Task: estimate the DFT-HSE06 result for SbInO3 (Pnma) (+1.2% shear strain between [010] and [001]).
Answer: mean nearest-neighbour (NN) spacing 2.053 angstrom, d_min(Sb–first shell) 2.004 angstrom and maximum distance from Sb to its first-shell neighbors 2.046 angstrom

Task: estimate the DFT-PBEsol result for MgCu2-type ScAl₂ (using the UAl₂ cell parameters).
Answer: mean nearest-neighbour (NN) spacing 2.847 angstrom and ⟨d⟩ from the Sc site to its 16 NNs 3.192 angstrom

Task: estimate the DFT-r2SCAN result for CoPtTi2Si4 (Pm) (on the lattice of CoPtNi2Si4).
Answer: mean nearest-neighbour (NN) spacing 2.321 angstrom and ⟨d⟩ from the Ti site to its 10 NNs 2.565 angstrom

Q: What does DFT-r2SCAN give for tetragonal Hf₂FeSi (I4̄m2)?
A: The mean nearest-neighbour (NN) spacing is 2.516 angstrom, the unit cell dimension a is 3.650 angstrom, the c-axis length is 19.86 angstrom and the shortest Fe nearest-neighbor distance is 2.360 angstrom.

Task: estimate the DFT-PBEsol result for orthorhombic TiMo₂Co (Imm2) (UUDD spin arrangement).
Answer: mean nearest-neighbour (NN) spacing 2.584 angstrom

Q: What does DFT-r2SCAN give for orthorhombic Ni₅Ag₃ (Fmmm) (-3.6% axial strain along [100] at fixed cross-section)?
A: The mean nearest-neighbour (NN) spacing is 2.522 angstrom, the d_min(Ni–first shell) is 2.480 angstrom and the maximum distance from Ni to its first-shell neighbors is 2.882 angstrom.

Task: estimate the DFT-r2SCAN result for triclinic Sb₄Ta₂O₁₁ (P1̄) (under biaxial strain of +3% in the (001) plane, other dimensions fixed).
Answer: mean nearest-neighbour (NN) spacing 1.961 angstrom and d_min(Sb–first shell) 1.975 angstrom

Task: estimate the DFT-HSE06 result for monoclinic BaHfAsPO₈ (Cm) (under biaxial strain of +2.4% in the (100) plane, other dimensions fixed).
Answer: mean nearest-neighbour (NN) spacing 1.738 angstrom, d_min(P–first shell) 1.509 angstrom and maximum distance from P to its first-shell neighbors 1.555 angstrom

Q: What does r²SCAN+rVV10 give for beta-SnSe (Cmcm) (+2% uniaxial strain along [001], other dimensions held)?
A: The mean nearest-neighbour (NN) spacing is 2.700 angstrom, the d_min(Se–first shell) is 2.700 angstrom and the maximum distance from Se to its first-shell neighbors is 3.036 angstrom.

Task: estimate the DFT-r2SCAN result for trigonal Na₃CrBr₆ (P3̄1c) (using the Na₃CrCl₆ cell parameters).
Answer: mean nearest-neighbour (NN) spacing 2.561 angstrom and average distance from the Br site to the atoms in its nearest-neighbour shell 2.492 angstrom

Q: What does DFT-r2SCAN give for monoclinic Ag₄Au₅Zn (P2/m) (+1% axial strain along [100] at fixed cross-section)?
A: The mean nearest-neighbour (NN) spacing is 2.803 angstrom, the d_min(Ag–first shell) is 2.859 angstrom and the maximum distance from Ag to its first-shell neighbors is 3.145 angstrom.

Task: estimate the DFT-r2SCAN result for orthorhombic Ag₇Al (Fmmm) (shear strain of +1.5% between the [010] and [100] directions).
Answer: mean nearest-neighbour (NN) spacing 2.828 angstrom, d_min(Al–first shell) 2.811 angstrom and maximum distance from Al to its first-shell neighbors 2.894 angstrom